DFT results

Crystal & Symmetry & Case & Functional & Remark & Result \\
\hline
amorphous Si3N4 with 4.3 NH2 and 4.3 NH per nm² & - & reaction pyrrole → NC4H4* + H* (by N-H scission, opening one of the surface's Si-N bonds), 1.16 nm² cell & optB88-vdW//r2SCAN+rVV10 & r2SCAN+rVV10 missed its lab check on barriers; a lower path may exist; its edge-sharing tetrahedra may be unusually reactive; one patch of a glass that a learned potential made; the slab has a lower form & activation barrier from the adsorbed state 1.48 eV; saddle-point energy relative to the isolated reactants 0.67 eV \\
a-SiO2 (4.1 OH/nm²) & - & reaction [C8H10O2Si]H* + RuO4 → [C8H10O2Si]ORuO2(OH)* at a full inhibitor layer of trimethoxy(phenyl)silane (bound by SiPh(OMe)3 + H* → SiC8H11O2* + CH4O; 2.1 per nm²), less one molecule per cell,, 1.45 nm² cell, gas at 10 Pa & transition-state theory on rev-vdW-DF2//r2SCAN+rVV10 & not checked against measurements; a lower path may exist; one patch of a glass that a learned potential made; the reference layer relaxed to a lower form; the slab has a lower form; with estimated vibrations & Arrhenius activation energy at 250 °C, relative to the adsorbed state 0.91 eV; log10(k/s⁻¹) from the adsorbed state at 250 °C 2.9; common logarithm of the rate coefficient for the reverse process (per second) at 250 °C -4.3; log10 γ (γ = reaction probability per collision) at 250 °C -9.0 \\
LaNiO3/t-BaTiO3 (P4mm)/LaNiO3 (001) junction with LaO-terminated electrodes at zero bias (short circuit) & - & 17 cation planes thick, ending in TiO2, cubic perovskite LaNiO3 strained to fit the film, abrupt single-domain model, planes counted from the interface that the polarization points away from & r2SCAN+rVV10 & not checked against measurements & LDOS at EF (cation plane 1) 0.025 per eV per cation; LDOS at EF (cation plane 2) 7.5e-05 per eV per cation; LDOS at EF (cation plane 3) 0.0024 per eV per cation; LDOS at EF (cation plane 4) 1.3e-05 per eV per cation; LDOS at EF (cation plane 5) 0.0011 per eV per cation; LDOS at EF (cation plane 6) 3.5e-05 per eV per cation \\
bare Co(0001) & - & reaction Hf(NMe2)4 → Hf(NMe2)3* + NMe2* (Hf(NMe2)4 = tetrakis(dimethylamido)hafnium) at a full inhibitor layer of butanethiol (bound by BuSH → C4H9S* + ½ H2; 6.1 per nm²), less one molecule per cell,, 1.47 nm² cell & r2SCAN+rVV10 & not checked against measurements; a structure isn't fully relaxed; a surface atom is drawn up, over an unknown barrier; from a constrained structure, not a true saddle & saddle-point energy relative to the isolated reactants 3.69 eV; activation barrier from the adsorbed state 4.31 eV \\
ZnO(0001) (wurtzite, hydroxylated, bridging OH 5.6/nm²) & - & reaction Hf(NMe2)4 → Hf(NMe2)3* + NMe2* (with further changes of bonds; Hf(NMe2)4 = tetrakis(dimethylamido)hafnium), 1.08 nm² cell & r2SCAN+rVV10 & this method missed its lab check on barriers; crowded by its periodic images; includes a rearrangement of the surface; the polar slab has an unscreened field; the saddle may be that of another motion & activation barrier from the adsorbed state 0.52 eV \\
intermediate species in Ta–O bond rupture via HCl attack on TaO(OH)2-OTaO(OH)2 (a molecular model of Ta2O5) in aqueous medium & - & 3 further explicit waters, etchant at 1 mol/L, its parts already together, a path on which the metal first binds the new group; at this point: with the bond whole and a new group other than water on the metal & ωB97M-V/SMD//B3LYP-D4 & - & Wiberg bond index of the Ta–O bond to the leaving group 0.46; intrinsic atomic orbital partial charge on the central tantalum atom 1.83 e; IAO partial charge of the leaving oxygen atom -0.81 e; Wiberg index of the Ta–Cl bond just formed 0.60 \\
bond-breaking step that turns adsorbed SiFI2 into adsorbed SiI2 plus fluorine adatom on Ni/Si-terminated NiSi(111) & - & - & r2SCAN+rVV10//rev-vdW-DF2 & not checked against measurements; the surface itself rearranges; a bond is so stretched that an adsorbate may be little more than its pieces & reaction energy at infinite separation of the adsorbed species -0.89 eV \\
monoclinic hafnia & P2_1/c & As on the Hf site, charge 0, spin 1/2, about C1 symmetry, nucleus: As with 3 O at 1.79 to 1.81 Å, part of the defect and with the most spin & HSE06 hybrid DFT & this charge is never the stable one; the isotropic part lacks core polarization; in a test radical the isotropic part was over 25% off the all-electron value & ⁷⁵As principal hyperfine coupling constant of smallest magnitude 4977 MHz; arsenic-75 hyperfine tensor eigenvalue with the middle absolute value 4982 MHz; arsenic-75 hyperfine tensor eigenvalue with the largest absolute value 5242 MHz \\
bare GaN(10-10) & - & surface N atom (bonded to 3 Ga, and to Si of the adsorbate; 0.2 Å above the adsorbate-free surface's top heavy atom) beside the adsorbed product of the step SiMe3(NMe2) → SiMe3* + NMe2*, coverage 1.01 per nm² & r2SCAN+rVV10 & the product may have lower forms & shortest N-Ga bond distance 1.98 angstrom; longest N–Ga bond 2.02 angstrom; N–Si(ads) bond length 1.80 angstrom \\
reaction dmpd* → CH3C(CH)CHC(CH2)CH3* + H* on Ru(10-15) & - & dmpd: 2,4-dimethylpentadienyl & r2SCAN+rVV10//rev-vdW-DF2 & not checked against measurements & reaction energy at infinite separation of the adsorbed species 0.31 eV \\
cyclo[C(CH3)CH2CH2CH2CH] adsorbed on Si-terminated ZrSi2(021) (axes c < a < b) & - & - & rev-vdW-DF2 & - & shortest C-Si distance (adsorbate C, surface Si) 1.97 angstrom; r_max(C–C), adsorbate-internal bonds 1.59 angstrom \\
anatase titania & I4_1/amd & Mg on the Ti site, charge -1, spin 1/2, about C2v symmetry, nucleus: Mg with 6 O at 2.01 to 2.18 Å, part of the defect, 2.18 Å from the atom with the most spin & DD-PBE0 on HSE06 geometries & this charge is never the stable one & ²⁵Mg NQCC 4.72 MHz; spin-up minus spin-down electron count in the atom's Voronoi cell -0.002 electrons \\